{"compound": "orthorhombic LaAc2P3", "space_group": "Immm", "method": "r2SCAN+rVV10", "hole effective mass along [010] [m_e]": 0.40, "effective mass of holes in the a direction [m_e]": 0.41, "hole effective mass along [001] [m_e]": 0.43}
{"compound": "orthorhombic Sc3P", "space_group": "Cmcm", "method": "DFT (r2SCAN)", "largest local spin moment inside an integration sphere [μ_B]": 0.28}
{"compound": "Zr3Zn3Ga", "space_group": "Imm2", "method": "DFT (r2SCAN)", "number of electrons in occupied 4d states per Zr atom": 3.3, "mean energy of the filled zirconium 4d states measured from the Fermi level [eV]": -1.50, "number of electrons in occupied 3d states per Zn atom": 9.9, "mean energy of the filled zinc 3d states measured from the Fermi level [eV]": -7.22, "number of electrons in occupied 4s states per Ga atom": 1.3, "mean energy of the filled gallium 4s states measured from the Fermi level [eV]": -6.86}
{"compound": "monoclinic CrI2Br", "space_group": "C2/m", "method": "r2SCAN+U+rVV10", "number of electrons in occupied 3d states per Cr atom": 4.6, "occupied Cr 3d band center relative to the valence band maximum [eV]": -2.69, "number of electrons in occupied 5p states per I atom": 5.2, "occupied I 5p band center relative to the valence band maximum [eV]": -2.15, "number of electrons in occupied 4p states per Br atom": 5.4, "occupied Br 4p band center relative to the valence band maximum [eV]": -2.89}
{"compound": "tetragonal CaY2Ir2", "space_group": "P4/mbm", "method": "DFT (r2SCAN)", "electric field gradient (EFG) Vzz at calcium nuclei [×10²¹ V/m²]": 4.68, "electric field gradient asymmetry η at the calcium nucleus": 0.00, "absolute value of eQV_zz/h at the calcium nucleus [MHz]": 4.62, "maximum calcium nuclear quadrupole resonance (NQR) frequency [MHz]": 0.990, "electric field gradient (EFG) Vzz at yttrium nuclei [×10²¹ V/m²]": 6.35, "electric field gradient asymmetry η at the yttrium nucleus": 0.26}
{"compound": "hexagonal Cs4Rb2BiSb", "space_group": "P-6m2", "method": "r2SCAN + spin-orbit coupling", "spin splitting of the valence band [meV]": 14, "valence-band spin-splitting strength αv [eV Å]": 0.17, "spin-orbit-induced spin splitting in the conduction band [meV]": 0.00}
{"compound": "cubic LiNi2Si", "space_group": "Fm-3m", "method": "DFT (r2SCAN)", "number of electrons in occupied 3d states per Ni atom": 9.0, "mean energy of the filled nickel 3d states measured from the Fermi level [eV]": -2.33, "number of electrons in occupied 3p states per Si atom": 3.4, "mean energy of the filled silicon 3p states measured from the Fermi level [eV]": -4.42}
{"compound": "tetragonal Zr3Cu4Sn6", "space_group": "I4/mmm", "method": "DFT (r2SCAN)", "Re εr at 633 nm wavelength": 1.6, "imaginary part of the dielectric constant at a wavelength of 633 nm": 26}